Calculations on SiH2I2 on nickel-terminated δ-Ni2Si(100) (axes b < a < c) with a pre-existing CH2CHCH2 coverage of 2.9 per nm² (1.05 nm² cell) with rev-vdW-DF2 (remark: the layer rearranges into a higher form than its reference, and a lower one may exist; it may split as it lands) yield a minimum adsorbate–surface Si–Ni distance of 2.20 angstrom, a minimum adsorbate–surface H–Ni distance of 1.57 angstrom, a minimum adsorbate–surface I–Ni distance of 2.56 angstrom, a longest I–Si bond in the adsorbed species of 2.63 angstrom and a longest Si–H bond in the adsorbed species of 1.78 angstrom. With rev-vdW-DF2, we obtain for SiH2I2 on Ni/Si-terminated NiSi(111) at an EtCp precoverage of 1.9 per nm² (1.54 nm² cell) a minimum adsorbate–surface Si–Ni distance of 2.34 angstrom, a shortest Si_ads–Si_surf distance of 2.51 angstrom, a minimum adsorbate–surface H–Ni distance of 1.53 angstrom, a longest I–Si bond in the adsorbed species of 2.61 angstrom and a longest Si–H bond in the adsorbed species of 1.80 angstrom.